DFT results

1. Sb/a-SiO₂ stack: r2SCAN (remark: a learned potential made the glass) effective workfunction Φ_eff 4.09 eV, Φm of the separated electrode 4.20 eV, work per unit area to separate the interface without relaxation 0.027 J/m²
2. tetragonal CuAlS₂ (110) covered by orthorhombic BaCu₂Se₂ (001): r²SCAN+rVV10 with HSE06 band edges valence-band edge of BaCu₂Se₂ above that of CuAlS₂ 0.294 eV, conduction-band edge of BaCu₂Se₂ above that of CuAlS₂ -1.15 eV
3. B20 PdGa (111)/hexagonal MoSe₂ (0001) interface: r²SCAN+rVV10 (remark: this method failed a lab check: work of separation) work of separation (WoS) 0.948 J/m²
4. cubic RbAu (110)/cubic Ge (110) interface: r²SCAN+rVV10 work of separation (WoS) 1.08 J/m², shortest interatomic distance across the interface 2.52 Å, interface dipole barrier -2.34 eV
5. cubic FeRh (111)/α-GaGeTe (0001) interface: r²SCAN+rVV10 shortest interatomic distance across the interface 2.75 Å, interface dipole barrier 0.569 eV
6. HfMn/a-SiO₂ stack: r2SCAN (remark: a learned potential made the glass) effective workfunction Φ_eff 3.67 eV, Φm of the separated electrode 3.39 eV, work per unit area to separate the interface without relaxation 2.39 J/m²
7. bcc Cr (110)/orthorhombic BaAg₂ (011) interface: r²SCAN+rVV10 work of separation (WoS) 1.98 J/m², shortest interatomic distance across the interface 2.59 Å, work function of Cr minus that of BaAg₂ 2.62 eV
8. Au (111)/corundum-structured Ga₂O₃ (0001) interface: r²SCAN+rVV10 interface spacing 2.46 Å